## Ca6 Li1 Ni3 O12 in No. 155
DFT (r2SCAN) results
formation energy per atom: -2.33 eV atom⁻¹

## Cr3 Ni3 V1 in No. 11
DFT (r2SCAN) results
formation energy per atom: -0.07 eV atom⁻¹

## Ag1 O3 Zr1 in No. 139
DFT (r2SCAN) results
formation energy per atom: -2.01 eV atom⁻¹

## Se5 Ta2 in No. 11, no spin
r²SCAN+rVV10 results
formation energy per atom: -0.82 eV atom⁻¹

## Ca1 Mg3 Nb5 in No. 8
DFT (r2SCAN) results
formation energy per atom: 0.01 eV atom⁻¹

## Be1 H4 Mg1 in No. 62
DFT (r2SCAN) results
formation energy per atom: -0.15 eV atom⁻¹

## Al4 C2 Si1 in No. 143
DFT (r2SCAN) results
formation energy per atom: -0.02 eV atom⁻¹

## Rh1 Ta1 Zn1 in No. 129
DFT (r2SCAN) results
formation energy per atom: -0.47 eV atom⁻¹

## Be1 O5 Zn4 in No. 82
DFT (r2SCAN) results
formation energy per atom: -1.87 eV atom⁻¹

## F21 Rb5 Zr4 in No. 4
r²SCAN+rVV10 results
formation energy per atom: -3.82 eV atom⁻¹

## Au4 Hf5 In3 in No. 215
DFT (r2SCAN) results
formation energy per atom: -0.34 eV atom⁻¹

## Ge3 N5 Ti1 in No. 62
DFT (r2SCAN) results
formation energy per atom: -0.49 eV atom⁻¹

## Si5 Y1 in No. 2
DFT (r2SCAN) results
formation energy per atom: -0.27 eV atom⁻¹

## Ga13 Se6 in No. 147, no spin
r²SCAN+rVV10 results
formation energy per atom: -0.36 eV atom⁻¹

## Ga3S4 in Imm2
r²SCAN+rVV10 results
formation energy per atom: -0.73 eV atom⁻¹

## Bi1 Ir2 O7 in No. 74
r²SCAN+rVV10 results
formation energy per atom: -0.90 eV atom⁻¹

## Cr1 Si3 in No. 12
DFT (r2SCAN) results
formation energy per atom: -0.08 eV atom⁻¹

## Fe2 H1 K1 O12 Ti4 in No. 12
r²SCAN+U results
formation energy per atom: -2.65 eV atom⁻¹

## Mg1 N2 Zr1 in No. 166
hybrid DFT (HSE06) results
formation energy per atom: -1.48 eV atom⁻¹

## In3 O2 Ti9 in No. 12
DFT (r2SCAN) results
formation energy per atom: -0.97 eV atom⁻¹

## S2 Zr1 in No. 11, no spin
r²SCAN+rVV10 results
formation energy per atom: -1.79 eV atom⁻¹
lab value: S2 Zr1 (hexagonal, P-3m1): formation enthalpy -577.4 kJ/mol (298 K)

## Ba3 Ni1 Te4 in No. 187
DFT (r2SCAN) results
formation energy per atom: -1.40 eV atom⁻¹

## Cu1 Hf1 Ta1 Te5 in No. 36
r²SCAN+rVV10 results
formation energy per atom: -0.54 eV atom⁻¹

## Hf3 Si5 in No. 189
DFT (r2SCAN) results
formation energy per atom: -0.43 eV atom⁻¹